* NaHf2N3 (#164): DFT (PBEsol) (remark: without LO-TO splitting) highest Γ-point phonon frequency 635 cm^-1
* YAgO2 (P63/mmc): M08-SO calculated minimum direct band gap 6.820 eV
* LaLuCu2O2S2 (P4mm): DFT (PBEsol) electron effective mass 0.33 mₑ
* BeMgSn2Sb4 (#121): DFT (r2SCAN) mass per unit volume 5.035 g/cc, average nearest-neighbor distance 2.599 angstrom, unit-cell edge length a 6.375 angstrom, unit-cell parameter c 12.30 angstrom, average distance from the Sb site to its first coordination shell 2.461 angstrom
* K2NaLiZn2Se4 (C222): vdW-DF2 ΔH_f -1.1 eV/atom
* VInSbF6 (#143), +2% biaxial strain in (0001), no Poisson relaxation: DFT (LDA) magnetic moment 0.3 μB/atom
* Ti4N (#221): hybrid DFT (HSE06) volume 14 Å3/atom
* LaScS2 (#123): rev-vdW-DF2 volume 22 Å3/atom